PBEsol+D3(BJ) gives a (010)-oriented surface of orthorhombic lithium selenoindate (LiInSe2) [Pna21] (film thickness 8.4 Å) an ionisation energy of 6.02 eV.

DFT (PBE) predicts that a (11-20) thin film of aluminium nitride (AlN) (≈8-Å-thick layer) has an ionisation energy of 5.64 eV.

HSE03 gives a (010)-oriented surface of orthorhombic In3PAsSb [Imm2] (film thickness 8.7 Å) an ionisation energy of 4.96 eV.

DFT (PBE) gives a (010)-oriented surface of monoclinic Cd4SSeTe2 [Cm] (film thickness 11.0 Å) an ionisation energy of 5.39 eV.

PW91 predicts that a (110)-oriented surface of tetragonal ordered Mg0.5Cd0.5O [P4/mmm] (film thickness 11.5 Å) has an ionisation energy of 4.26 eV.

DFT (PBEsol) gives a (110)-oriented surface of orthorhombic SnSSe [Imma] (film thickness 8.0 Å) an ionisation energy of 5.81 eV.

HSE06@PBE predicts that a (110)-oriented surface of tetragonal ordered Sn0.25Si0.25Ge0.5 [I-42d] (H-terminated 4.1 Å slab) has an ionisation energy of 5.30 eV.

DFT (PBEsol) gives the (010) surface of orthorhombic CaCl2 [Pnnm] (12.8 Å film) an ionisation energy of 7.84 eV.

DFT (PBE) gives a (11-20)-oriented surface of hexagonal LiCuS [P63/mmc] (film thickness 7.8 Å) an ionisation energy of 5.42 eV.

DFT (PBEsol) predicts that neutral antisite bismuth on the antimony sublattice (Bi_Sb) in a sheet of BiSbTe3 (20-atom host supercell) has an ionisation energy of 5.19 eV.

DFT (PBEsol) predicts that a (10-10)-oriented surface of wurtzite gallium mononitride (film thickness 11.0 Å) has an ionisation energy of 5.74 eV. As measured, GaN (P63mc) has an ionisation energy of 7.5 eV (p-type; sum of electron affinity and band gap).

r2SCAN+rVV10 gives a freestanding sheet of indium(II) telluride (InTe) an ionisation energy of 5.72 eV.

rev-vdW-DF2 predicts that a (10-10)-oriented surface of wurtzite gallium monophosphide [P63mc] (film thickness 13.5 Å) has an ionisation energy of 5.30 eV. In experiments on GaP (F-43m), the ionisation energy is 5.86 eV.

DFT (r2SCAN) predicts that a freestanding sheet of orthorhombic ordered Zr0.75Ti0.25Se2 [Pmm2] (number of layers: 2) (remark: doubtful) has an ionisation energy of 6.11 eV.

PBE0@PBE gives a (001)-oriented surface of rutile germanium(IV) oxide [P42/mnm] (film thickness 8.7 Å) an ionisation energy of 8.83 eV.

hybrid DFT (HSE06) gives a freestanding sheet of MoSSe (remark: doubtful) an ionisation energy of 6.44 eV.